First-principles data

Al vacancy close to the Al₀.₂₅Ga₀.₇₅N(0001)/Al₂O₃ interface, 6.0 Å into the Al₀.₂₅Ga₀.₇₅N from interface 1 (Ga-face (0001) Al₀.₂₅Ga₀.₇₅N against Al₂O₃), site bonded to 4 N / HSE06 (remark: one site in one model; a broken-symmetry spin state) / net spin moment (charge state +1): 0.00 μB / shortest distance across the vacancy, N-N (charge state +1): 3.53 Å / largest Hirshfeld spin of one atom, on N (charge state +1): 0.76 μB
the reaction Ru(CH2CHCH2)2(cod)* → Ru(cyclo[CCH2CH2CHCHCH2CH2CH])(CH2CHCH2)2* + H* on Ru(0001) precovered with 1.9 CH2CHCH2 per nm², 1.59 nm² cell, cod: 1,5-cyclooctadiene / r2SCAN+rVV10//rev-vdW-DF2 (remark: the same calculation in rev-vdW-DF2 missed its lab check on clean surfaces' barriers; the barrier may be too high, as the path starts above the reactants' lowest state; any barrier to entering the layer is left out) / energy of the transition state relative to the gas-phase reactant: -0.36 eV
gas-phase protolysis of the Ru–Cp bond in Ru(C2H5)Cp(CO)2 by CH₃SH, giving Ru(C₂H₅)(CH₃S)(CO)₂ + CpH / ωB97M-V//ωB97X-D3(BJ) (remark: this method missed its lab check on activation energies; the saddle lies below the separated products; part of the path wasn't followed, so the barrier may be higher) / activation enthalpy at 298 K (from separated reactants, singlet path): 121.0 kJ/mol
amorphous In-Ga-Zn oxide (In:Ga:Zn = 1:1:4), Zn atom (bonded to 4 O; 3.24 Å from the defect) at an O vacancy (charge 0; the missing O was bonded to 1 Ga and 2 Zn; nearest metals Ga at 1.5 Å, Zn at 1.7 Å, Zn at 2.2 Å, Zn at 3.1 Å and Zn at 3.2 Å) / LAK on r2SCAN geometries (remark: such values missed their lab check; a learned potential made the glass; the sign means little, as η is near 1) / quadrupole coupling C_Q of ⁶⁷Zn: 15.8 MHz
dissociation of adsorbed SiH₃Cl into SiH₃* and Cl* on Si-terminated Mo₃Si(110) bearing 3.0 CO per nm², periodic surface cell of 1.35 square nanometres / rev-vdW-DF2 / Si-Cl distance in the transition state (breaking bond): 2.67 Å / magnitude of the transition state's imaginary frequency (rigid slab): 75 cm-1 / net Bader charge on the adsorbate in the transition state: -0.75 e / zero-point correction to the forward barrier: -0.03 eV
Si₀.₅Ge₀.₅(100) in which every dimer has its Si capped by OH and its Ge by H, on alternate sides of the row, etch step (*Ge)(*GeH)(*Si)Si(OH) + HF(g) + HF(g) → (*Ge)(*GeH)(*Si)SiF + HF(g) + H2O(g) (HF replacing OH, with a second HF as the proton's relay), initial bond lengths at one Si site: Si–O 1.66 Å, Si–Si 2.37 Å, Si–Ge 2.39 and 2.46 Å, cell area 1.22 nm² / transition-state theory on ωB97M-V//r2SCAN+rVV10 (remark: r2SCAN+rVV10 missed its lab check on barriers; one random arrangement of the alloy) / log10 of the rate constant of crossing the barrier in s⁻¹ (from the adsorbed state, 25 °C): -0.3 / log10 of the rate constant of crossing the barrier in s⁻¹ (from the adsorbed state, 250 °C): 4.8 / log10 of the rate constant of crossing the barrier in s⁻¹ (from the adsorbed state, 600 °C): 7.4
α-AlF3(01-12) with one added AlF3 unit, ligand transfer F* + SOCl2 → Cl* + SOFCl, which hands Cl to the added Al atom (originally bonded to 5 F), 1.92 nm² cell / transition-state theory on RPBE//r2SCAN+rVV10 (remark: r2SCAN+rVV10 missed its lab check on barriers; a lower path may exist; the barrier may be largely the molecule's release from another site) / log10 of the rate of crossing the barrier in s⁻¹ (from the gas at 1 Torr, per free site, 250 °C): -20.4 / log10 of the rate of crossing the barrier in s⁻¹ (from the gas at 1 Torr, per free site, 350 °C): -16.9 / log10 of the rate constant of crossing the barrier in s⁻¹ (from the adsorbed state, 150 °C): -15.8 / log10 of the rate constant of crossing the barrier in s⁻¹ (from the adsorbed state, 250 °C): -10.2 / log10 of the rate constant of crossing the barrier in s⁻¹ (from the adsorbed state, 350 °C): -6.4
cubic copper (space group Fm-3m), Sb impurity on the (111) surface, unreconstructed (332) vicinal face, close-packed B ledges with triangular microfacets, 11.7 Å terraces, Sb(ad) in an hcp hollow on the terrace, one per 7.6 Å of ledge / PBEsol (remark: converged only to about 0.04 eV) / change in the work function from the clean surface's: -0.03 eV
fluorinated wurtzite ZnO(10-10), with 11.9 F per nm², surface O atom (bonded to 3 Zn; 2.7 Å below the adsorbate-free surface's top heavy atom) beside intact adsorbed SiMe3(NMe2), coverage 0.75 per nm² / r2SCAN+rVV10 (remark: the surface is metastable, as it has a lower form; a bond of the surface opens) / shortest bond length O-Zn: 1.87 Å / longest bond length O-Zn: 1.91 Å
rhombohedral lanthanum aluminum oxide, hafnium–vacancy complex (Hf_Al–V_La), charge -2, atom: O with 1 Al at 1.81 Å, 1 Hf at 1.97 Å and 3 La at 2.71 to 2.78 Å, 2.0 Å from the defect / r2SCAN ΔSCF (remark: such values missed their lab check) / core-level O 1s binding-energy shift (relative to the perfect crystal): -0.16 eV / initial-state part of the O 1s shift (relative to the perfect crystal): -0.13 eV / final-state (screening) part of the O 1s shift (relative to the perfect crystal): -0.03 eV
monoclinic gallia, hafnium–lithium complex (Hf_Ga–Li_Ga), charge -1, on the Ga site with 6 O at 1.94 to 2.07 Å, atom: Hf with 6 O at 1.94 to 2.24 Å, part of the defect / r2SCAN ΔSCF (remark: such values missed their lab check, which had only other elements; the frozen core may make Hf's shifts 10 to 20% too large) / core-level Hf 4f binding-energy shift (relative to Hf on Ga's site at charge +1): -1.10 eV / initial-state part of the Hf 4f shift (relative to Hf on Ga's site at charge +1): -1.12 eV / final-state (screening) part of the Hf 4f shift (relative to Hf on Ga's site at charge +1): 0.02 eV
amorphous In-Zn oxide (In:Zn = 1:3), O atom (bonded to 4 Zn at 1.95 to 2.02 Å), defect-free, quenched sample 7 / r²SCAN (remark: such values missed their lab check; a learned potential made the glass) / quadrupole coupling C_Q of ¹⁷O: -1.57 MHz / field-gradient asymmetry η: 0.66